With DFT (PBEsol), we obtain for Cs2Rb2Br3I (#65) a transverse speed of sound in a polycrystal of 1.257 km/s and an elastic Debye temperature of 116.9 K.
Calculations on W3Si2Ge4 (#5) with DFT (PBEsol) yield a transverse speed of sound in a polycrystal of 3.240 km/s and an elastic Debye temperature of 440.5 K.